Calculated properties

DFT-r2SCAN predicts that the (111) surface plane of Ta2Ca2O6F (#227) (terminated by 3 O, with CaTa3 beneath and, on the other side, terminated by 3 O, with F beneath) has an average isotropic surface stress (positive = tensile) of 2.8 N/m. DFT-r2SCAN predicts that the (01-12) surface plane of Sc3MnAg3S8 (#166) (terminated by AgMnScS3 (out of AgMnScS4), with S beneath and, on the other side, terminated by S (out of AgMnScS4), with S beneath) has an average isotropic surface stress (positive = tensile) of -0.4 N/m. DFT-r2SCAN gives the (10-11) surface plane of Nb2ZnSr3O9 (#164) (terminated by half a layer of ZnO2, with SrO beneath) an average isotropic surface stress (positive = tensile) of 0.2 N/m. DFT-r2SCAN predicts that the (1013) surface of La3Ni4P4O2 (I4/mmm) (ending in NiP (out of Ni2P2O) over NiP (out of Ni2P2O), La, NiP (out of Ni2P2O), NiP (out of Ni2P2O), La, Ni2P2 (out of Ni2P2O), Ni2P2 (out of Ni2P2O) and La and, on the other side, ending in La over O (out of Ni2P2O), O (out of Ni2P2O), La, La, NiPO (out of Ni2P2O), NiPO (out of Ni2P2O), La, La, NiPO (out of Ni2P2O), NiPO (out of Ni2P2O) and La) has an average isotropic surface stress (positive = tensile) of 0.7 N/m. DFT-r2SCAN gives the (10-11) surface of Ba2LaFe3O9 (P-3m1) (ending in half a plane of FeO2 over BaO and, on the other side, ending in half a plane of FeO2 over O) an average isotropic surface stress (positive = tensile) of 0.2 N/m. r²SCAN+rVV10 predicts that the (001) surface plane of GeNTe (#12) (N-terminated, with N beneath and, on the other side, Te-terminated, with Ge beneath) has an average isotropic surface stress (positive = tensile) of -0.6 N/m. DFT-r2SCAN predicts that the (210) surface plane of Ti4O3N (#221) (Ti2O2-terminated, with Ti2ON beneath and, on the other side, Ti2ON-terminated, with Ti2O2 beneath) has an average isotropic surface stress (positive = tensile) of 3.1 N/m. DFT-r2SCAN gives the (101) surface plane of Ni2BiSr5O10 (#139) (Sr-terminated, with O beneath and, on the other side, Ni-terminated, with SrO beneath) an average isotropic surface stress (positive = tensile) of 0.4 N/m. DFT-r2SCAN gives the (110) surface of Bi3TiO7 (C2221) (ending in half a plane of O over 2 O and, on the other side, ending in half a plane of O over O and O) an average isotropic surface stress (positive = tensile) of -1.0 N/m. DFT-r2SCAN predicts that the (310) surface plane of Ta3SiN4 (#221) (Ta2N2-terminated, with TaSiN2 beneath and, on the other side, TaSiN2-terminated, with Ta2N2 beneath) has an average isotropic surface stress (positive = tensile) of 4.7 N/m.